First-principles data

aqueous Cd(OH)(H2O)2-SH + OH⁻ reaction (Cd–S cleavage, CdS cluster model), reactants plus 3 explicit H2O, etchant conc. 1 M, hydrolysis route; PBE0-D3(BJ)/SMD//B3LYP-D4 (remark: this method missed its lab check; includes the metal's uptake of water; the metal may hold too few waters); Gibbs energy change ΔG for forming the prereaction complex from the separated reactants at 25 °C: -19.8 kJ mol⁻¹; Gibbs free energy of the transition state (Cd–O formation, Cd–S cleavage) relative to the separated reactants at 25 °C: 42.0 kJ mol⁻¹; relative Gibbs energy of the post-reaction complex (25 °C, separated reactants as zero): 35.9 kJ mol⁻¹
reaction of Si(OH)3-Si(OH)3 with H2O in water breaking the Si-Si bond (Si cluster model), associative pathway in pure water, 3 extra explicit H2O; PBE0-D3(BJ)/SMD//B3LYP-D4 (remark: this method missed its lab check); Gibbs energy change ΔG for forming the prereaction complex from the separated reactants at 25 °C: 4.6 kJ mol⁻¹; G(first intermediate, adduct) − G(separated reactants) at 25 °C: 80.6 kJ mol⁻¹; free energy of the Si–Si cleavage transition state TS2 at 25 °C relative to the reactants at infinite separation: 108.7 kJ mol⁻¹; ΔG of the second intermediate vs. separated reactants (bond broken, new group bound to the center, 25 °C): 67.1 kJ mol⁻¹; ΔG(separated reactants → TS3) at 25 °C with 3 H transfers in TS3: 85.2 kJ mol⁻¹; relative Gibbs energy of the post-reaction complex (25 °C, separated reactants as zero): -114.6 kJ mol⁻¹
hydrolysis of the Si–N bond in the silicon nitride cluster model SiF3-N(SiH3)2 by water in aqueous solution, 1 extra explicit H2O, pure water, associative mechanism; r2SCAN-D4/SMD//B3LYP-D4 (remark: this method missed its lab check); Gibbs energy change ΔG for forming the prereaction complex from the separated reactants at 25 °C: 23.1 kJ mol⁻¹; G(first intermediate, adduct) − G(separated reactants) at 25 °C: 13.3 kJ mol⁻¹; free energy of the second transition state (2 hydrogen transfers) with respect to the isolated reactants at 25 °C: 52.0 kJ mol⁻¹; Gibbs free energy of the second intermediate (adduct) relative to the separated reactants at 25 °C: -0.8 kJ mol⁻¹; Gibbs energy ΔG of the Si–N bond-breaking transition state TS3 at 25 °C referenced to infinitely separated reactants: 4.4 kJ mol⁻¹; relative Gibbs energy of the post-reaction complex (25 °C, separated reactants as zero): -17.8 kJ mol⁻¹
In-O bond breaking by H2O in the water-solvated InF2(H2O)-OIn(OH)2(H2O) cluster model of In2O3, +3 explicit H2O, pure H2O, hydrolysis; PBE0-D3(BJ)/SMD//B3LYP-D4 (remark: this method missed its lab check; includes the metal's uptake of water; the metal may hold too few waters; forms with a further bridge, which can be much lower, were left out); Gibbs energy change ΔG for forming the prereaction complex from the separated reactants at 25 °C: -60.7 kJ mol⁻¹; activation free energy ΔG‡ for breaking the In-O bond at 25 °C (referenced to infinitely separated reactants): -23.3 kJ mol⁻¹; relative Gibbs energy of the post-reaction complex (25 °C, separated reactants as zero): -32.1 kJ mol⁻¹
aqueous SiF3-OSi(OH)3 + HF2⁻ reaction (Si–O cleavage, SiO2 cluster model), 6 additional explicit H₂O, etchant at 1 mol L⁻¹, associative reaction path; PBE0-D3(BJ)/SMD//B3LYP-D4 (remark: this method missed its lab check); Gibbs energy change ΔG for forming the prereaction complex from the separated reactants at 25 °C: 8.0 kJ mol⁻¹; ΔG_TS1 relative to the sum of the isolated reactants (Si–F bond making, T = 25 °C): 20.2 kJ mol⁻¹; G(first intermediate, adduct) − G(separated reactants) at 25 °C: -27.7 kJ mol⁻¹; Gibbs energy change from the separated reactants to transition state 2 (formation of the Si–F bond accompanied by hydrogen transfer) at 25 °C: -2.2 kJ mol⁻¹; Gibbs free energy of the second intermediate (adduct) relative to the separated reactants at 25 °C: -35.4 kJ mol⁻¹; Gibbs free energy of the third intermediate (adduct) relative to the separated reactants at 25 °C: -37.2 kJ mol⁻¹
hydrolytic cleavage of the scandium–nitrogen bond of the ScN model compound Sc(OH)F(H2O)-NHSc(OH)2(H2O) by H3O⁺ in aqueous acid, reactants plus 3 explicit H2O, etchant conc. 1 M, hydrolysis route; PBE0-D3(BJ)/SMD//B3LYP-D4 (remark: this method missed its lab check; includes the metal's uptake of water; the metal may hold too few waters; forms with a further bridge, which can be much lower, were left out); Gibbs energy change ΔG for forming the prereaction complex from the separated reactants at 25 °C: -103.6 kJ mol⁻¹; Gibbs free energy of the TS relative to separated reactants, Sc-N cleavage with H transfer, at 25 °C: -53.4 kJ mol⁻¹; relative Gibbs energy of the post-reaction complex (25 °C, separated reactants as zero): -163.9 kJ mol⁻¹
borosilicate glass B-O scission by HF2⁻ (aqueous, cluster model B(OH)2-OSi(OH)3), 1 extra explicit H2O, etchant concentration 1 mol/L, stepwise via adduct; ωB97M-V/SMD//B3LYP-D4 (remark: this method missed its lab check; with so few waters the separated reactants lie too high, so the etchant seems too reactive); Gibbs energy change ΔG for forming the prereaction complex from the separated reactants at 25 °C: 1.9 kJ mol⁻¹; Gibbs free energy of the first transition state (B-F bond formation and H transfer) relative to the separated reactants at 25 °C: 32.0 kJ mol⁻¹; relative Gibbs energy of the intermediate adduct (25 °C, separated reactants taken as zero): -1.5 kJ mol⁻¹; free-energy change from the separated reactants to the second transition state (B–O bond scission accompanied by hydrogen transfer) at 25 °C: 45.0 kJ mol⁻¹; relative Gibbs energy of the post-reaction complex (25 °C, separated reactants as zero): -21.8 kJ mol⁻¹
aqueous Zr-O scission with F⁻ as the etching species (Zr(OH)3-OZr(OH)3 cluster for ZrO2), 4 additional explicit water molecules, 1 M etchant, pathway in which the metal first binds the incoming group; ωB97M-V/SMD//B3LYP-D4 (remark: this method missed its lab check; includes the metal's uptake of water; the metal may hold too few waters; forms with a further bridge, which can be much lower, were left out); Gibbs energy change ΔG for forming the prereaction complex from the separated reactants at 25 °C: -77.6 kJ mol⁻¹; ΔG_TS1 relative to the sum of the isolated reactants (Zr–F bond making, T = 25 °C): -51.5 kJ mol⁻¹; ΔG(INT) relative to isolated reactants (bond unbroken, new metal-bound group other than H₂O, T = 25 °C): -119.7 kJ mol⁻¹; Gibbs free energy of TS2 (Zr–O bond cleavage) relative to the separated reactants at 25 °C: -67.6 kJ mol⁻¹; relative Gibbs energy of the post-reaction complex (25 °C, separated reactants as zero): -95.2 kJ mol⁻¹